LiFeI4 (P2/m), ferromagnetic order by rev-vdW-DF2 => total magnetic moment per atom 0.68 μB per atom
Nb3MoAl4 (P-1) by DFT (PBEsol) => D_calc 6.078 g/cm^3, ⟨dNN⟩ 2.707 Å, a 6.717 Å, b-axis lattice constant 6.727 Å, unit-cell edge length c 6.728 Å
Ag3SH2 (Immm) by SevenNet-l3i5 (machine-learned potential) (remark: doubtful: it relaxed to a cell whose proportions differ from the given one's by over 8%) => minimum optical phonon frequency ω_min at the Γ point (imaginary modes negative) -56.29 cm⁻¹
ordered ReS0.5Se1.5 (P3m1) by DFT (LDA) (remark: doubtful: it relaxed to a cell whose proportions differ from the given one's by over 8%) => DOS within ~0.2 eV of EF 0.677 states/eV per atom
half-Heusler TiPtGe (F-43m), -0.75% uniaxial strain along [110] by hybrid DFT (HSE06) => D_calc 10.08 g/cm^3, ⟨dNN⟩ 2.562 Å, shortest Pt–neighbor distance in the first coordination shell 2.561 Å, longest Pt bond length in the first coordination shell 2.569 Å, average Poisson strain 0.236 %
CoPt2 (Immm), spins up-down-up-down by DFT (PBEsol) => calculated electronic band gap 0.00 eV
Ti3MoCo2Cu2 (P4mm) by EAM (force field) => atomic volume 14.4 Å3/atom
Ba2GaAgO4 (P4/mmm) by DFT (r2SCAN) (remark: doubtful) => hole conductivity effective mass (directional harmonic mean) 1.306 m_e
hemusite (Cu6SnMoS8) by DFT (PBEsol) => hole conductivity effective mass (directional harmonic mean) 0.371 m_e
CaInI3 (R3m) by DFT (PBEsol) => effective mass of electrons 0.66 m_e
V6WFe (Amm2) by hybrid DFT (HSE06) => atomic volume 13.0 Å3/atom
KNaZn3O4 (Cm) by DFT (r2SCAN) => E_f -1.61 eV/atom
BeCd3S4 (I-42m), uniaxial ε_[110] = +2%, ε⊥ = 0 by AM05 => effective mass of electrons 0.18 m_e
V5RuGe2 (P-4m2), -2.4% uniaxial strain along [100] by r2SCAN+SOC => atomic volume 13.0 Å3/atom
SrB2PbO6 (R-3), +3% equibiaxial strain in (0001), other strain components zero by r2SCAN+D3(BJ) => calculated minimum direct energy gap 2.800 eV
Fe4MnRuPt4Ni2 (P4mm) by PET-OMat-S (machine-learned potential) => atomic volume 13.4 Å3/atom
Nb5W4Co (P4/mmm), -3% (100) biaxial strain by hybrid DFT (HSE06) (remark: not the ground state; doubtful) => atomic volume 15.7 Å3/atom
MgSc2Co (P4/mmm) by mBEEF => atomic volume 20.0 Å3/atom
Ir8Li3ZnGe4 (I4/mmm), on the lattice of Co8Li3ZnGe4 by DFT (r2SCAN) => C33 748.1 GPa, C44 162.2 GPa, νH 0.320, polycrystalline P-wave velocity 6.211 km/s, aggregate shear-wave velocity VS 3.197 km/s, Debye temperature ΘD from the average sound velocity 476.6 K
Nb5Al2C2N (R-3m) by DFT (r2SCAN) => atomic volume 13.7 Å3/atom
Na2CdGeSe3Te (Cm), on the lattice of Ag2CdGeSe3Te by GW (G0W0@r2SCAN) => calculated electronic band gap 2.24 eV
SbTlF6 (R-3) by hybrid DFT (HSE06) => calculated minimum direct energy gap 5.747 eV
RbAlAsH (P6_3mc), constrained to the RbAlPH lattice by revTPSS => hole conductivity effective mass (directional harmonic mean) 0.353 m_e
BaFeMnP2 (I-4m2) by DFT (r2SCAN) (remark: doubtful: this method may have relaxed the cell to another structure than the given one) => bulk modulus B0 58 GPa
LaNa2BiS4 (P2/m) by DFT (PBEsol) => calculated minimum direct energy gap 2.132 eV
CoNi2Sn (P4/mmm) by DFT (PBEsol) => total magnetic moment per atom 0.28 μB per atom
Hf2Nb3N4 (P-3m1), constrained to the Hf2Zr3N4 lattice by DFT (PBEsol) => calculated electronic band gap 0.00 eV
Sr3Zn2Sn2 (Immm), -1.5% (001) biaxial strain by DFT (r2SCAN) => calculated electronic band gap 0.00 eV
K2Au (P6/mmm) by RPA@r2SCAN => E_f 0.00 eV/atom
CdVF6 (Fm-3m), alternating spin-up and spin-down (001) planes by hybrid DFT (HSE06) => highest spin magnetic moment among all atomic sites 0.842 μB
NbVInC (P-3m1) by DFT (r2SCAN) => C33 275.8 GPa, C44 107.8 GPa, νH 0.238, polycrystalline P-wave velocity 6.172 km/s, aggregate shear-wave velocity VS 3.620 km/s, Debye temperature ΘD from the average sound velocity 488.4 K
Ti4PdPtNi2Si4 (Pm) by MACE-MPA-0 (machine-learned potential) => atomic volume 15.8 Å3/atom